First-principles data

* BaAgSi in Immm, (100) face, 6.7 Å film: HSE06 D(E) averaged from about 0.2 eV below to about 0.2 eV above E_F 0.574 states/eV per atom
* WFe4Zn in F-43m, neutral zinc vacancy, 24-atom cell: r2SCAN+rVV10 D(E) averaged from about 0.4 eV below to about 0.4 eV above E_F 0.597 states/eV per atom, spin polarization P close to the Fermi level 14.91 %, net spin magnetisation per cell 29.33 Bohr magnetons, max. atomic spin moment m_s 2.295 Bohr magnetons
* HfSn2PtSe8, substitutional gallium impurity at the tin site (site 2 of 2) in a sheet, 1 in 6: r2SCAN E_vac − E_F 6.06 eV
* TiMoCN in P6_3mc, neutral molybdenum-on-titanium antisite, 32-atom cell, from the pure elements: LDA (remark: doubtful: it includes the strain energy of another functional's geometry) E_f 0.56 eV